DFT results

crystal & case & functional & remark & result \\
\hline
an N vacancy near the interface of Si3N4 on the polar faces of GaN & 5.3 Å into the amorphous Si3N4 from interface 2, the N face, (000-1), of GaN against Si3N4, at a site bonded to 3 Si & HSE06 & one site in one model; includes a wider rearrangement of the stack; the defect moves or rebonds away from this site; this method missed its lab check & transition level above valence band of GaN (+1/0) 2.15 eV; transition level below conduction band of GaN (+1/0) 1.06 eV; transition level above valence band of amorphous Si3N4 (+1/0) 1.71 eV; transition level below conduction band of amorphous Si3N4 (+1/0) 2.73 eV \\
SiO2/GaN(1-100) interface with a nearby nitrogen vacancy & 1.8 Å into the GaN from interface 2, site bonded to 4 Ga & HISS & one site in one model; one charge is only metastable; the defect moves or rebonds away from this site; a charge may be bound only by the small cell; the same calculation in HSE06 missed its lab check & transition level above valence band of GaN (+3/+2) -0.35 eV \\
N vacancy with added O near the interface of Al2O3 on GaN(0001) & d = 1.5 Å into GaN, interface 1: Ga-polar GaN(0001)/Al2O3 & TASK & one site in one model; the same calculation in HSE06 missed its lab check & transition level above valence band of GaN (+1/-1) 3.00 eV \\